Simulation summary

chalcopyrite CuGaTe₂, temperature: 300, carriers: holes, doping: 19 by AMSET in r2SCAN with spin-orbit coupling => Seebeck coefficient with 10¹⁹ holes per cm³ at 300 K by AMSET 244 μV/K
MgHgSi (F4̄3m) by r²SCAN => magnetic moment 0.00 μB/atom
Zn4Sb2Te3 (P2221) by r2SCAN+rVV10 => density 5.53 g/cm³, energy above competing phases 48 meV/atom, cohesive energy 2.53 eV/atom
LiOH (P4/nmm) by HSE => calculated band gap 6.15 eV
Sr₅Ge₂N₆ (C2/c) by r²SCAN => bulk modulus 82 GPa
RbLi₂I₂Br (P4̄m2) by HSE => calculated least direct gap 5.02 eV
Ir₂Sn₃ (P6₃/mmc) by r²SCAN => density 11.92 g/cm³, cohesive energy 5.07 eV/atom, states at Fermi level 0.318 per eV per atom
Ni₃PdAs₄ (P3̄m1) by r²SCAN => density 8.12 g/cm³, energy above competing phases 34 meV/atom, cohesive energy 3.98 eV/atom, states at Fermi level 0.46 per eV per atom
Sr₂VMoO₆ (P4/mmm) by r2SCAN, from the optical spectrum => plasma energy of the free electrons 3.73 eV
Li₂MgHf₆Zr₃N₁₂ (P3̄m1) by r²SCAN => magnetic moment 0.00 μB/atom
NiPtSe₂Br₂(101̄4) slab (P3̄m1) by r2SCAN+rVV10 => surface energy 0.61 J/m2
MgBeSi2As4 (I-4) by r²SCAN => shear modulus 44 GPa, Young's modulus 109 GPa
Ra₂TiO₄ (P2₁/c) by r²SCAN => volume 19.0 Å³/atom
Hf8C4N3 (C2/m) by r²SCAN => density 13.05 g/cm³, energy above competing phases 0 meV/atom, cohesive energy 7.80 eV/atom, states at Fermi level 0.21 per eV per atom
TiNbO₃N (P2₁) by DD-RSH-CAM with spin-orbit coupling => calculated excess of the least direct gap over the band gap by DD-RSH-CAM 0.09 eV
Cs₆Ni₃Sb₂P₄ (Cmcm) by r²SCAN => bulk modulus 18 GPa